Computed values

* C$_4$Ti$_3$Zr (space group Pm$\bar{3}$m): DFT-PBEsol D(E) averaged from about 0.4 eV below to about 0.4 eV above E$_F$ 0.166 states/eV per atom, Voigt–Reuss–Hill shear modulus 182.1 GPa, modulus of elasticity (Hill average) 440.2 GPa, largest normal-mode wavenumber at the simulation cell's Brillouin-zone center 677.5 cm⁻¹, mixing energy relative to ZrC and TiC in the Fm$\bar{3}$m structure 81.02 meV atom⁻¹, ν (Hill average) 0.209
* rock-salt TiN (space group Fm-3m): DFT-PBE D(E) averaged from about 0.4 eV below to about 0.4 eV above E$_F$ 0.427 states/eV per atom, Drude plasma energy ħω_p averaged over directions 7.657 eV, direction-averaged resistivity scaling figure of merit (ρ$_{0λ}$) 6.055 10⁻¹⁶ Ω m² [experimental value: plasma energy = 7 eV]
* C$_4$Ta$_3$Ti (space group Pm$\bar{3}$m): DFT-PBE D(E) averaged from about 0.4 eV below to about 0.4 eV above E$_F$ 0.311 states/eV per atom, mixing energy relative to TaC and TiC in the Fm$\bar{3}$m structure -47.19 meV atom⁻¹
* Sc2NiPd (space group Fm-3m): DFT (LDA) D(E) averaged from about 0.4 eV below to about 0.4 eV above E$_F$ 0.697 states/eV per atom, mixing energy relative to ScNi and ScPd in the Pm$\bar{3}$m structure 20.35 meV atom⁻¹
* delta-HfN: DFT (LDA) D(E) averaged from about 0.4 eV below to about 0.4 eV above E$_F$ 0.295 states/eV per atom
* Rh: optB86b-vdW D(E) averaged from about 0.4 eV below to about 0.4 eV above E$_F$ 1.403 states/eV per atom
* Co$_2$HfSi$_2$ (space group I4/mmm): DFT-PBEsol D(E) averaged from about 0.4 eV below to about 0.4 eV above E$_F$ 0.554 states/eV per atom, Voigt–Reuss–Hill shear modulus 114.7 GPa, modulus of elasticity (Hill average) 290.3 GPa, elastic tensor component C$_{11}$ 327.7 GPa, elastic tensor component C$_{12}$ 140.8 GPa, elastic tensor component C$_{13}$ 142.2 GPa
* B$_8$YZr$_3$ (space group P6/mmm): DFT-PBE D(E) averaged from about 0.4 eV below to about 0.4 eV above E$_F$ 0.157 states/eV per atom, mixing energy relative to YB$_2$ and ZrB$_2$ in the P6/mmm structure 9.152 meV atom⁻¹
* C$_4$NbTa$_3$ (space group Pm$\bar{3}$m): DFT-PBE (remark: doubtful) D(E) averaged from about 0.4 eV below to about 0.4 eV above E$_F$ 0.324 states/eV per atom
* C$_2$TaTi (space group P4/mmm), (1+1) SL: DFT-PBEsol D(E) averaged from about 0.4 eV below to about 0.4 eV above E$_F$ 0.290 states/eV per atom, Drude plasma energy ħω_p averaged over directions 6.286 eV, Drude plasma frequency for light polarized in the basal plane 6.291 eV, unscreened plasma frequency along c 6.278 eV, direction-averaged resistivity scaling figure of merit (ρ$_{0λ}$) 9.287 10⁻¹⁶ Ω m², resistivity–mean free path product in the basal plane 9.274 10⁻¹⁶ Ω m²
* Ca3Tl2Cd (space group P-3m1): DFT-r2SCAN D(E) averaged from about 0.4 eV below to about 0.4 eV above E$_F$ 0.489 states/eV per atom
* hcp Mg (space group P6$_3$/mmc): DFT-PBEsol D(E) averaged from about 0.4 eV below to about 0.4 eV above E$_F$ 0.405 states/eV per atom, largest normal-mode wavenumber at the simulation cell's Brillouin-zone center 255.6 cm⁻¹
* alpha-Sn: DFT-PBE D(E) averaged from about 0.4 eV below to about 0.4 eV above E$_F$ 0.099 states/eV per atom
* AlRu (space group R$\bar{3}$m): DFT-PBE D(E) averaged from about 0.4 eV below to about 0.4 eV above E$_F$ 0.755 states/eV per atom
* V (space group Im-3m): LAK D(E) averaged from about 0.4 eV below to about 0.4 eV above E$_F$ 1.485 states/eV per atom
* CrMo (space group Pm$\bar{3}$m): WC D(E) averaged from about 0.4 eV below to about 0.4 eV above E$_F$ 0.698 states/eV per atom
* Ru (space group Fm$\bar{3}$m): DFT-r2SCAN D(E) averaged from about 0.4 eV below to about 0.4 eV above E$_F$ 1.059 states/eV per atom
* WC-type CMo: DFT-PBE D(E) averaged from about 0.4 eV below to about 0.4 eV above E$_F$ 0.225 states/eV per atom, Drude plasma energy ħω_p averaged over directions 4.314 eV, Drude plasma frequency for light polarized in the basal plane 4.470 eV, unscreened plasma frequency along c 3.982 eV, direction-averaged resistivity scaling figure of merit (ρ$_{0λ}$) 15.94 10⁻¹⁶ Ω m², resistivity–mean free path product in the basal plane 15.02 10⁻¹⁶ Ω m²
* Fe (space group Fm$\bar{3}$m): rSCAN (remark: doubtful) D(E) averaged from about 0.4 eV below to about 0.4 eV above E$_F$ 1.569 states/eV per atom
* AgIr$_3$ (space group Pm$\bar{3}$m): DFT-r2SCAN D(E) averaged from about 0.4 eV below to about 0.4 eV above E$_F$ 1.403 states/eV per atom
* Na (space group Im-3m), started as I-43d: WC D(E) averaged from about 0.4 eV below to about 0.4 eV above E$_F$ 0.458 states/eV per atom
* AsPdS (space group P2$_1$3): DFT (LDA) D(E) averaged from about 0.4 eV below to about 0.4 eV above E$_F$ 0.448 states/eV per atom
* HfN$_2$Zr (space group P4/mmm): DFT-PBEsol D(E) averaged from about 0.4 eV below to about 0.4 eV above E$_F$ 0.310 states/eV per atom, Voigt–Reuss–Hill shear modulus 168.3 GPa, modulus of elasticity (Hill average) 420.8 GPa, largest normal-mode wavenumber at the simulation cell's Brillouin-zone center 531.5 cm⁻¹, mixing energy relative to ZrN and HfN in the Fm$\bar{3}$m structure 2.866 meV atom⁻¹, ν (Hill average) 0.250
* hexagonal close-packed Zn: revPBE D(E) averaged from about 0.4 eV below to about 0.4 eV above E$_F$ 0.188 states/eV per atom